With RPBE on r2SCAN geometries, we obtain for migration of the Re interstitial in zirconium disilicide (Cmcm) (cell edges c, a, b in order of increasing length) (remark: not checked against measurements) an in-plane migration barrier, (010) plane of 3.51 eV, an Em (3D), upper bound of 5.87 eV and a highest saddle-point energy along the Re diffusion path relative to bulk Re of 4.16 eV.
Calculations on Sb diffusing by the vacancy mechanism in nickel monoaluminide (Pm-3m) (on the Al sublattice, in a pair with one Al vacancy) with r2SCAN (remark: in the lowest pair an atom of Ni has filled the Al vacancy and left its own site empty) yield a Bader charge on Sb in the most stable configuration of -0.11 e, a m_Sb, lowest-energy state of 0 μB, a ground-state relaxation volume of 0.4 Å³, a shortest Sb–Ni interatomic distance in the most stable configuration of 2.50 Å and a shortest Sb–Al interatomic distance in the most stable configuration of 2.86 Å.
Calculations on the reaction N-H* + SiH3(NiPr2) → N-SiH3* + HNiPr2 (first ligand exchange) on aminated monoclinic HfO2(001), with 3.8 bridging NH2 and 3.8 bridging OH per nm² (1.06 nm² surface cell) with RPBE//r2SCAN+rVV10 (remark: r2SCAN+rVV10 missed its lab check on barriers; the path ends above the lowest product, and the step's own rise may be far lower) yield a maximum rise in energy from any state to a later one on the full reaction and desorption profile of 1.90 eV.
With TASK, we obtain for oxygen vacancy near the a-HfO2/a-In2O3 interface (z = 4.1 Å into a-HfO2 (z = 0 at interface 1), bonding neighbors: 4 Hf) (remark: one site in one model; shallow levels aren't counted; the defect moves or rebonds away from this site; a lower structure may be missing) a most stable charge state over the full EF range of the a-In2O3 bandgap of 2 e.